Calculated properties

We ran PBEsol on the band of the bend of CH bonded to two C and Ir (the 5th highest in wavenumber of 5 such; 3 modes per cell) at the reacting site before the step C5H5* + H* → CpH (earlier: CpH dissociates at a bond to H) on Ir(111) (clean) (cell covering 1.0 square nanometres) (remark: not checked against measurements) and found that its infrared intensity (per cell, field normal to the surface) is 21 km/mol. When the band of the umbrella of CH3 bonded to Si (3 modes per cell) at the reacting site after the step O-H* + SiMe3(NMe2) → O-SiMe3* + HNMe2 on ZrO2(001) (monoclinic, hydroxylated, 7.5 bridging OH/nm²) (cell covering 1.1 square nanometres) is calculated with PBEsol (remark: not checked against measurements; the product may have lower forms), the infrared intensity (per cell, field normal to the surface) is 19 km/mol. We ran r2SCAN+rVV10 on the band of the antisymmetric Si-O stretch of O bonded to C and Si (mixed with the O-C stretch of CH2 bonded to C and O; skeletal bend at Si bonded to four O; one mode per cell) at the reacting site after the step O-H* + Si(OEt)4 → O-Si(OEt)3* + EtOH on amorphous InGaZnO4 with 6.9 OH per nm² (1.2 nm² cell) (remark: not checked against measurements; one small patch, and a learned potential made the glass; the product may have lower forms) and found that its infrared intensity (per cell, field normal to the surface) is 2.0 km/mol. When the band of the symmetric C-H stretch of CH3 bonded to N (4 modes per cell) at the reacting site after the step O-SiMe3* + ZrCp(NMe2)3 → O-Zr(C5H5)(NMe2)2* + SiMe3(NMe2) (earlier: SiMe3(NMe2) binds at O-H and loses NMe2 as HNMe2) on α-cristobalite SiO2(101) with 4.9 single silanols per nm² (1.6 nm² cell) is calculated with r2SCAN+rVV10 (remark: not checked against measurements; the product may have lower forms), the infrared intensity (per cell, field normal to the surface) is 36 km/mol. We ran rev-vdW-DF2 on the band of the O-H stretch of OH bonded to two Al (2 modes per cell) at the reacting site after the step O-SiMe3* + ZnEt2 → O-ZnEt* + SiMe3Et (earlier: SiMe3(NMe2) binds at O-H and loses NMe2 as HNMe2) on hydroxylated α-Al2O3(0001) slab bearing 15.3 bridging OH per square nanometer of surface (cell covering 1.4 square nanometres) (remark: not checked against measurements; the product may have lower forms) and found that its infrared intensity (per cell, field normal to the surface) is 18 km/mol. We ran r2SCAN+rVV10 on the band of the umbrella of SiH3 bonded to Ge (mixed with the umbrella of SiH3 bonded to Si; one mode per cell) at the reacting site after the step Si2H6(g) → SiH3* + SiH3* (at neighbouring atoms of two dimers in one row (bare Si and bare Ge)) on Si(001)-2×1 with all other surface sites capped by H (cell covering 2.4 square nanometres) (remark: not checked against measurements; the product may have lower forms) and found that its infrared intensity (per cell, field normal to the surface) is 19 km/mol. When the band of the torsion of CH3 bonded to N (mixed with the skeletal bend at Hf bonded to three N and O; 3 modes per cell) at the reacting site after the step O-H* + Hf(NMe2)4 → O-Hf(NMe2)3* + HNMe2 on (0001) surface of β-Si3N4 bearing 6.0 OH and 6.0 NH per square nanometer (cell covering 1.5 square nanometres) is calculated with r2SCAN+rVV10 (remark: not checked against measurements; the product may have lower forms; less sure, as it couples to atoms that were held), the infrared intensity (per cell, field normal to the surface) is 27 km/mol. When the band of the bend of GeH bonded to two Ge (the lower in wavenumber of 2 such; one mode per cell) at the reacting site after the step GeH3* → GeH* + H2(g) (at two bonded surface atoms (Ge-GeH3 and Ge-H)) on otherwise hydrogen-covered germanium (110) face (cell covering 1.4 square nanometres) is calculated with PBEsol (remark: not checked against measurements; the product may have lower forms), the infrared intensity (per cell, field normal to the surface) is 0.1 km/mol. When the band of the antisymmetric Mo-F stretch of F bonded to Mo and W (mixed with the W-F stretch of F bonded to Mo and W; 2 modes per cell) at the reacting site after the step MoF6 → MoF5* + F* on W(110) (clean) (cell covering 1.1 square nanometres) is calculated with rev-vdW-DF2 (remark: not checked against measurements; the product may have lower forms), the infrared intensity (per cell, field normal to the surface) is 1.0 km/mol. We ran PBEsol on the band of the bend of OH bonded to two Hf (the lower in wavenumber of 2 such; 2 modes per cell) at the reacting site after the step O-H* + MoOCl4 → O-MoOCl3* + HCl on hydroxylated m-HfO2(-111) (2.3 terminal OH and 2.3 μ-OH per nm²) (cell covering 1.3 square nanometres) (remark: not checked against measurements; other bonds also changed, which the equation doesn't show; the product may have lower forms; less sure, as it couples to atoms that were held) and found that its infrared intensity (per cell, field normal to the surface) is 13 km/mol. We ran r2SCAN+rVV10 on the band of the rock of CH3 bonded to Si (mixed with the antisymmetric Si-C stretch of CH3 bonded to Si; the 2nd highest in wavenumber of 3 such; 2 modes per cell) at the reacting site after the step N-H* + SiMe3(NMe2) → N-SiMe3* + HNMe2 on NH2/H-terminated GaN(10-10) (one NH2 on each surface Ga, one H on each surface N) (cell covering 1.0 square nanometres) (remark: not checked against measurements; the product may have lower forms) and found that its infrared intensity (per cell, field normal to the surface) is 4.4 km/mol. When the band of the bend of GeH bonded to three Si (2 modes per cell) at the reacting site after the step O-H* + SiMe3(NMe2) → O-SiMe3* + HNMe2 on Si0.5Ge0.5(100), with OH on each dimer's Si and H on its Ge, on alternate sides of the row (1.2 nm² cell) is calculated with r2SCAN+rVV10 (remark: not checked against measurements; one random arrangement of the alloy; the product may have lower forms), the infrared intensity (per cell, field normal to the surface) is 1.1 km/mol. When the band of the O-H stretch of weakly hydrogen-bonded OH bonded to Al (4 modes per cell) at the reacting site before the step O-H* + MoO2Cl2 → O-MoO2Cl* + HCl on AlN(10-10), with one OH on each top Al and one H on each top N (0.9 nm² cell) is calculated with PBEsol (remark: not checked against measurements; rough, from few k-points), the infrared intensity (per cell, summed over both in-plane directions) is 690 km/mol.